Task: estimate the RPBE on rescaled r²SCAN geometries result for brittle cleavage along a (111) sheet of Al solutes occupying Cu lattice sites in cubic Cu (Fm-3m) (6.03 Al per nm² or 1 per 3 primitive cells of the plane, neutral cell, cut between atomic planes 2.06 Å apart) (remark: not checked against measurements).
Answer: change in rigid work of separation per Al atom relative to the pure crystal -0.10 eV, critical stress σc for rigid cleavage, estimated at the r²SCAN peak-stress opening 17.0 GPa and relative change in cohesive strength vs. the pure crystal (estimated at the r2SCAN peak-stress separation) -1.9 %